{"formula": "Mg3Ta2O8 (magnesium tantalum oxide)", "sg": "C2/c", "case": "(001) slab, outermost layer Mg, subsurface O", "xc": "DFT-r2SCAN", "outer atoms move out from slab middle (Mg) [Å]": -1.03}
{"formula": "Sc2Mg2CuAgAu2", "sg": "P-4m2", "case": "(001) slab, outermost layer half a plane of AgAu, subsurface ScMg", "xc": "DFT-r2SCAN", "outer atoms move out from slab middle (Ag) [Å]": 0.06, "outer atoms move out from slab middle (Au) [Å]": -0.20}
{"formula": "tolovkite (IrSbS)", "case": "(110) slab, outermost layer S, subsurface Ir", "xc": "DFT-r2SCAN", "outer atoms move out from slab middle (S) [Å]": -0.24}
{"formula": "double perovskite Sr2InTaO6", "case": "(10-1) slab, outermost layer O, subsurface O and O", "xc": "DFT-r2SCAN", "outer atoms move out from slab middle (O) [Å]": -0.29}
{"formula": "Y2Ge3 (yttrium germanide)", "sg": "Immm", "case": "(011) slab, outermost layer half a plane of Ge, subsurface Y", "xc": "DFT-r2SCAN", "outer atoms move out from slab middle (Ge) [Å]": -0.63}
{"formula": "Ba3CaRu2O9", "sg": "P63/mmc", "case": "(0001) surface, ending in half a plane of Ca over 3 O", "xc": "DFT-r2SCAN", "outer atoms move out from slab middle (Ca) [Å]": -0.16}
{"formula": "Y6Ir2O (yttrium iridium oxide)", "sg": "P21/c", "case": "(010) slab, outermost layer 2 Y, subsurface Ir", "xc": "DFT-r2SCAN", "outer atoms move out from slab middle (Y) [Å]": -0.31}
{"formula": "Sr3LaP3 (strontium lanthanum phosphide)", "sg": "P213", "case": "(210) slab, outermost layer SrLa, subsurface P", "xc": "r²SCAN+rVV10", "outer atoms move out from slab middle (La) [Å]": 0.01, "outer atoms move out from slab middle (Sr) [Å]": 0.02}
{"formula": "Laves phase U2Fe3Ge", "case": "(10-10) slab, outermost layer half a plane of Ge, subsurface 2 Fe", "xc": "DFT-r2SCAN", "outer atoms move out from slab middle (Ge) [Å]": -0.08}
{"formula": "C6H12Cl2GeSe2", "sg": "Cmc21", "case": "(110) slab, outermost layer Cl, subsurface Cl, Ge, H, CH2, 2 H, H, C, CSe and H", "xc": "r²SCAN+rVV10", "outer atoms move out from slab middle (Cl) [Å]": -0.08}
{"formula": "Fe6Ge2Si", "sg": "P-62m", "case": "(10-10) slab, outermost layer Fe, subsurface Ge", "xc": "DFT-r2SCAN", "outer atoms move out from slab middle (Fe) [Å]": -0.17}
{"formula": "γ′-Ni3Ga", "case": "(110) slab, outermost layer half a plane of Ni, subsurface NiGa", "xc": "DFT-r2SCAN", "outer atoms move out from slab middle (Ni) [Å]": -0.23}
{"formula": "YPdGa", "sg": "Pnma", "case": "(001) surface, ending in Y over Pd", "xc": "DFT-r2SCAN", "outer atoms move out from slab middle (Y) [Å]": -0.26}
{"formula": "Y3Ir2Ge3 (yttrium iridium germanide)", "sg": "Cmcm", "case": "(010) slab, outermost layer 2 Y, subsurface 2 Ge", "xc": "DFT-r2SCAN", "outer atoms move out from slab middle (Y) [Å]": -0.15}
{"formula": "InTeI", "sg": "P21/c", "case": "(100) surface, ending in I over Te", "xc": "r²SCAN+rVV10", "outer atoms move out from slab middle (I) [Å]": 0.02}
{"formula": "La3Ni2P2N3", "sg": "I4/mmm", "case": "(101) surface, ending in half a plane of N over La and Ni", "xc": "DFT-r2SCAN", "outer atoms move out from slab middle (N) [Å]": -0.56}
{"formula": "Cu2C3S3", "sg": "P-1", "case": "(111) slab, outermost layer Cu, subsurface Cu2C6S6", "xc": "DFT-r2SCAN", "outer atoms move out from slab middle (Cu) [Å]": -0.67}
{"formula": "Cs3SmP2S8", "sg": "P21/c", "case": "(101) slab, outermost layer Cs (out of CsS), subsurface half a plane of S, S, S (out of CsS), CsS, 2 P (out of CsP2S), CsS (out of CsP2S), Sm, 2 S, Cs (out of CsS), 2 S, half a plane of S, S, S (out of CsS) and 2 S", "xc": "r²SCAN+rVV10", "outer atoms move out from slab middle (Cs) [Å]": -0.30}
{"formula": "iron diantimonide", "sg": "Pnnm", "case": "(110) slab, outermost layer Sb, subsurface Sb and 2 Fe", "xc": "DFT-r2SCAN", "outer atoms move out from slab middle (Sb) [Å]": -0.34}
{"formula": "LaScNi2Ga2", "sg": "P-3m1", "case": "(10-11) surface, ending in half a plane of Sc over Ni", "xc": "DFT-r2SCAN", "outer atoms move out from slab middle (Sc) [Å]": -0.03}
{"formula": "anti-ThCr2Si2-type Gd2BiO2", "case": "(101) slab, outermost layer Gd, subsurface O", "xc": "DFT-r2SCAN", "outer atoms move out from slab middle (Gd) [Å]": -0.22}
{"formula": "SrMgZnGe2 (strontium magnesium zinc germanide)", "sg": "I-4m2", "case": "(001) slab, outermost layer half a plane of Sr, subsurface Ge", "xc": "DFT-r2SCAN", "outer atoms move out from slab middle (Sr) [Å]": -0.19}
{"formula": "NaCl-type terbium mononitride", "case": "(311) slab, outermost layer half a plane of Tb, subsurface N", "xc": "DFT-r2SCAN", "outer atoms move out from slab middle (Tb) [Å]": -0.12}
{"formula": "C4H8Cl2NpO3", "sg": "C2/c", "case": "(110) slab, outermost layer H (out of HC), subsurface H, C, half a plane of H, half a plane of C, half a plane of H, C, O, C (out of HC) and O", "xc": "r²SCAN+rVV10", "outer atoms move out from slab middle (H) [Å]": -0.10}
{"formula": "Sr2Mn2O5 (strontium manganese oxide)", "sg": "Pbam", "case": "(010) slab, outermost layer O, subsurface Sr", "xc": "r²SCAN+U", "outer atoms move out from slab middle (O) [Å]": -0.41}
{"formula": "Ca2Ni3O8", "sg": "C2/m", "case": "(310) surface, ending in O over O and Ni", "xc": "r²SCAN+U", "outer atoms move out from slab middle (O) [Å]": -0.80}
{"formula": "Ru7B3", "sg": "P63mc", "case": "(10-10) surface, ending in Ru over 2 Ru", "xc": "DFT-r2SCAN", "outer atoms move out from slab middle (Ru) [Å]": -0.22}
{"formula": "δ′-dititanium nitride", "case": "(110) slab, outermost layer half a plane of Ti2N, subsurface Ti2N", "xc": "DFT-r2SCAN", "outer atoms move out from slab middle (N) [Å]": -0.12, "outer atoms move out from slab middle (Ti) [Å]": -0.32}
{"formula": "rutile NiF2", "sg": "P42/mnm", "case": "(101) surface, ending in F over Ni", "xc": "r²SCAN+U", "outer atoms move out from slab middle (F) [Å]": -0.06}
{"formula": "L12 ZrAl3", "sg": "Pm-3m", "case": "(110) surface, ending in half a plane of Al over ZrAl", "xc": "DFT-r2SCAN", "outer atoms move out from slab middle (Al) [Å]": -0.09}
{"formula": "K3La(AsO4)2", "sg": "P21", "case": "(001) slab, outermost layer O (out of KAsO), subsurface KAs (out of KAsO) and O", "xc": "DFT-r2SCAN", "outer atoms move out from slab middle (O) [Å]": -0.40}
{"formula": "CaPt4Au", "sg": "F-43m", "case": "(100) surface, ending in half a plane of Au over 2 Pt", "xc": "DFT-r2SCAN", "outer atoms move out from slab middle (Au) [Å]": -0.37}